BeCu2I4 in I-42m, no. 121; PBEsol; single-crystal elastic constant C13: 23.64 GPa; single-crystal elastic constant C33: 41.78 GPa; single-crystal elastic constant C44: 22.13 GPa; longitudinal sound velocity v_l (polycrystalline): 2.959 km s⁻¹; polycrystalline transverse sound velocity: 1.651 km s⁻¹; Debye characteristic temperature from elastic data: 179.7 K
CsNaHgSe2 in I-4m2, no. 119; PBEsol; single-crystal elastic constant C13: 12.82 GPa; single-crystal elastic constant C33: 28.77 GPa; single-crystal elastic constant C44: 9.66 GPa; ν (Hill average): 0.264; longitudinal sound velocity v_l (polycrystalline): 2.556 km s⁻¹; polycrystalline transverse sound velocity: 1.448 km s⁻¹
AuGaSiSe4 in I-4, no. 82; PBEsol; single-crystal elastic constant C13: 35.10 GPa; single-crystal elastic constant C33: 59.61 GPa; single-crystal elastic constant C44: 26.71 GPa; ν (Hill average): 0.290; longitudinal sound velocity v_l (polycrystalline): 3.309 km s⁻¹; polycrystalline transverse sound velocity: 1.799 km s⁻¹
YZnPS in R-3m, no. 166; rVV10; single-crystal elastic constant C13: 25.39 GPa; single-crystal elastic constant C33: 45.08 GPa; single-crystal elastic constant C44: 14.30 GPa; ν (Hill average): 0.282
IrRh in R-3m, no. 166; r2SCAN; single-crystal elastic constant C13: 168.1 GPa; single-crystal elastic constant C33: 640.5 GPa; single-crystal elastic constant C44: 180.8 GPa; ν (Hill average): 0.248; longitudinal sound velocity v_l (polycrystalline): 5.864 km s⁻¹; polycrystalline transverse sound velocity: 3.396 km s⁻¹
SrHfNb2O8 in P-3m1, no. 164; PBEsol; single-crystal elastic constant C13: 40.48 GPa; single-crystal elastic constant C33: 104.7 GPa; single-crystal elastic constant C44: 11.09 GPa; ν (Hill average): 0.383; longitudinal sound velocity v_l (polycrystalline): 4.521 km s⁻¹; polycrystalline transverse sound velocity: 1.969 km s⁻¹
RbZnP in P-6m2, no. 187; PBEsol; single-crystal elastic constant C13: 9.12 GPa; single-crystal elastic constant C33: 58.70 GPa; single-crystal elastic constant C44: 16.07 GPa; ν (Hill average): 0.224; longitudinal sound velocity v_l (polycrystalline): 4.381 km s⁻¹; polycrystalline transverse sound velocity: 2.615 km s⁻¹
Ba2SrO3 in P-3m1, no. 164; PBEsol; single-crystal elastic constant C13: 56.22 GPa; single-crystal elastic constant C33: 139.1 GPa; single-crystal elastic constant C44: 46.42 GPa; ν (Hill average): 0.278; longitudinal sound velocity v_l (polycrystalline): 4.875 km s⁻¹; polycrystalline transverse sound velocity: 2.706 km s⁻¹
AlGeO3 in P-31m, no. 162; PBEsol; single-crystal elastic constant C13: 66.79 GPa; single-crystal elastic constant C33: 201.8 GPa; single-crystal elastic constant C44: 43.83 GPa; ν (Hill average): 0.278; longitudinal sound velocity v_l (polycrystalline): 7.459 km s⁻¹; polycrystalline transverse sound velocity: 4.137 km s⁻¹
Al2AsSb in I-42d, no. 122; PBEsol; single-crystal elastic constant C13: 47.11 GPa; single-crystal elastic constant C33: 91.91 GPa; single-crystal elastic constant C44: 43.28 GPa; ν (Hill average): 0.272; empirically estimated Vickers hardness: 5.044 GPa; longitudinal sound velocity v_l (polycrystalline): 5.157 km s⁻¹
MgZn2P2 in P-3m1; PBEsol; single-crystal elastic constant C13: 36.38 GPa; single-crystal elastic constant C33: 141.8 GPa; single-crystal elastic constant C44: 31.25 GPa; ν (Hill average): 0.271; longitudinal sound velocity v_l (polycrystalline): 5.676 km s⁻¹; polycrystalline transverse sound velocity: 3.181 km s⁻¹
MgPbS2 in P6_3mc, no. 186; LDA; single-crystal elastic constant C13: 34.66 GPa; single-crystal elastic constant C33: 109.2 GPa; single-crystal elastic constant C44: 8.87 GPa; ν (Hill average): 0.383; longitudinal sound velocity v_l (polycrystalline): 3.722 km s⁻¹; polycrystalline transverse sound velocity: 1.623 km s⁻¹
LaGaCO in R-3m; PBEsol; single-crystal elastic constant C13: 95.26 GPa; single-crystal elastic constant C33: 206.8 GPa; single-crystal elastic constant C44: 78.58 GPa; ν (Hill average): 0.274; longitudinal sound velocity v_l (polycrystalline): 5.956 km s⁻¹; polycrystalline transverse sound velocity: 3.325 km s⁻¹
HfAuZn in P-6m2, no. 187; PBEsol; single-crystal elastic constant C13: 96.87 GPa; single-crystal elastic constant C33: 178.6 GPa; single-crystal elastic constant C44: 42.49 GPa; Drude ħω_p (rms average over x, y and z): 5.566 eV; unscreened plasma energy in the basal plane: 3.995 eV; intraband plasma energy for polarisation parallel to the c axis: 7.812 eV
LiSrSb in P6_3/mmc, no. 194; PBEsol; single-crystal elastic constant C13: 20.50 GPa; single-crystal elastic constant C33: 48.57 GPa; single-crystal elastic constant C44: 31.55 GPa; median optical excitation energy: 2.790 eV; ν (Hill average): 0.178; longitudinal sound velocity v_l (polycrystalline): 4.124 km s⁻¹
YGaN2 in P-4m2, no. 115; PBEsol; single-crystal elastic constant C13: 118.9 GPa; single-crystal elastic constant C33: 171.4 GPa; single-crystal elastic constant C44: 26.46 GPa; ν (Hill average): 0.390; longitudinal sound velocity v_l (polycrystalline): 5.795 km s⁻¹; polycrystalline transverse sound velocity: 2.464 km s⁻¹